formula	symmetry	case	theory	remark	conduction band minimum below the vacuum level [eV]
CsNaPtAs₂	Cmcm	(100) surface plane, 13.6 Å thick layer	hybrid DFT (HSE06)	-	2.04
ordered GeS₀.₂₅Se₀.₇₅	P2₁/m	sheet, 3-layer slab	r2SCAN+rVV10	-	3.61
CdSiN₂	I4̄2d	(110) surface plane, 13.5 Å thick layer	HISS+SOC	-	3.26
SrPtWO₆	P312	(112̄0) surface plane, 5.2 Å thick layer	SCAN+rVV10	doubtful: a missing or small moment may come from starting with too little spin, or none	5.70
lanthanum yttrium sulfide	P2₁/m	(110) surface plane, 10.6 Å thick layer	DFT (r2SCAN)	-	4.24
Ag₂CrGaF₈	Cmmm	(010) surface plane, 3.8 Å thick layer	DFT (r2SCAN)	-	4.31
In3Al2AsSb4	C2	(100) surface, 9.9 Å film	DFT (LDA)	-	4.15
MgCd₂Hg₂Te₅	Imm2	(010) surface plane, 9.2 Å thick layer	DFT (r2SCAN)	-	3.99
Ba2Cu2O3	-	(100) film, about 13 Å thick (on the ordered crystal's own axes)	SG4	-	1.61
HfSnO₄	P2/c	(010) surface plane, 11.5 Å thick layer	HISS	-	3.37
Ag₂ZnSiS₄	Pmn2₁	(110) surface plane, 10.0 Å thick layer	DFT-PBEsol	-	3.64
Cs2CaI4	I4/mmm	(100) surface, 6.0 Å film	HISS	-	1.50
Cu₂SiS₃	-	(010) film, around 11 Å in thickness, indices relative to the ordered structure's axes, outermost S exchanged for O	TASK	-	3.20
zirconium(IV) nitride	R3̄m	(112̄0) surface plane, 5.1 Å thick layer	DFT (r2SCAN)	-	2.32
Sr2CeO4	Pbam	(100) surface, 9.1 Å film	DFT-PBEsol	-	2.96
TaIrO4	C2/m	(001) surface, 12.7 Å film	DFT (r2SCAN)	-	3.78
CuC₄N₂H₄Cl₂	-	Hg at the Cu position (Hg_Cu) in a sheet, 1 in every 4 substituted	DFT (r2SCAN)	-	4.83
Li₂TlCl₃	-	(010) film, around 8 Å in thickness, indices relative to the ordered structure's axes, outermost Tl exchanged for In	DFT (r2SCAN)	-	3.00
Ca3N2	P-3m1	(10-11) surface, 14.8 Å film	WC	-	1.48
Mo3S5Te	Cm	sheet, 1 layer	HISS	doubtful	3.61
In2Ga2BAs5	I-4m2	(100) surface, 4.0 Å film	HISS	-	3.85
ZrSnO₄	C2/c	(001) surface plane, 5.7 Å thick layer	r2SCAN+rVV10	-	3.51
SrAg₂Te₂	C2/c	(001) surface plane, 10.1 Å thick layer	DFT (r2SCAN)	-	3.02
half-Heusler LiZnAs	F-43m	(110) surface, 4.2 Å film	r2SCAN+D3(BJ)	-	2.44